We ran DFT (r2SCAN) on orthorhombic CoAgSnGe₂ (Pmmn) and found that its total magnetic moment per atom is 0.00 μB/atom.
We ran DFT (r2SCAN) on trigonal YMnScGaO₆ (P31m) (remark: the magnetic order is undecided) and found that its total magnetic moment per atom is 0.13 μB/atom.